r2SCAN gives a Ti interstitial in baddeleyite-type HfO2 (spin state with total moment 0 μB for defect charge +4 and 1 μB for defect charge +3) (remark: such energies were too low in their lab check) a classical (Franck-Condon) emission energy for radiative electron capture at charge +4 of 1.81 eV and a vertical optical transition energy for electron ionization at q = +3 of 4.20 eV.
DD-r²SCAN predicts that an O substitutional on N in beta-Si3N4 (3-fold Si-coordinated N site, mean distance 1.73 Å, total magnetic moment 1 μB for q = 0 and 0 μB for q = -1) (remark: one charge is never the lowest (negative U); such values missed their lab check) has a classical (Franck-Condon) emission energy for radiative electron capture at charge 0 of 1.14 eV, a vertical optical transition energy for electron ionization at q = -1 of 3.76 eV, a vertical emission energy for recombination of a valence band hole with the defect in charge state -1 of 3.19 eV and a vertical photoionization energy for hole emission from charge state 0 of 5.81 eV.
HISS predicts that Au on Si's site next to interstitial H in diamond cubic Si (space group Fd-3m) (net spin 1 μB at charge +1 and 2 μB at charge 0) (remark: the spin is unsure; such values missed their lab check) has a classical (Franck-Condon) emission energy for radiative electron capture at charge +1 of 1.01 eV, a vertical optical transition energy for electron ionization at q = 0 of 1.23 eV, a vertical emission energy for recombination of a valence band hole with the defect in charge state 0 of 0.19 eV and a vertical photoionization energy for hole emission from charge state +1 of 0.41 eV.
HSE06 gives a W substitutional on Zr in monoclinic ZrO2 (space group P21/c, monoclinic) (spin state with total moment 1 μB for defect charge +1 and 2 μB for defect charge 0) (remark: such energies were too low in their lab check) a classical (Franck-Condon) emission energy for radiative electron capture at charge +1 of 0.78 eV and a vertical optical transition energy for electron ionization at q = 0 of 2.71 eV.
DD-r²SCAN predicts that an O monovacancy in low quartz (SiO2) (net spin moment: 1 μB for charge +1, 0 μB for charge 0, metastable defect configuration for charge +1) (remark: one charge is never the lowest (negative U); such values missed their lab check) has a classical (Franck-Condon) emission energy for radiative electron capture at charge +1 of 4.82 eV, a vertical optical transition energy for electron ionization at q = 0 of 9.33 eV, a vertical emission energy for recombination of a valence band hole with the defect in charge state 0 of 1.25 eV and a vertical photoionization energy for hole emission from charge state +1 of 5.76 eV.
HSE06 gives a Ru substitutional on Ga in wurtzite GaN (spin state with total moment 1 μB for defect charge +2 and 0 μB for defect charge +1) (remark: such energies were too low in their lab check) a classical (Franck-Condon) emission energy for radiative electron capture at charge +2 of 2.26 eV, a vertical optical transition energy for electron ionization at q = +1 of 3.21 eV and a vertical photoionization energy for hole emission from charge state +2 of 0.96 eV.
r2SCAN predicts that Si on C's site in 4H-SiC (space group P63mc) (on the quasi-cubic site of C, net spin 1 μB at charge +1 and 0 μB at charge 0) (remark: such energies were too low in their lab check) has a classical (Franck-Condon) emission energy for radiative electron capture at charge +1 of 2.28 eV and a vertical photoionization energy for hole emission from charge state +1 of 0.33 eV.
r2SCAN gives a Pt substitutional on Hf in ordered Hf0.5Zr0.5O2 (space group Pc, monoclinic) (spin state with total moment 0 μB for defect charge 0 and 1 μB for defect charge -1) (remark: such energies were too low in their lab check) a classical (Franck-Condon) emission energy for radiative electron capture at charge 0 of 0.69 eV and a vertical optical transition energy for electron ionization at q = -1 of 3.70 eV.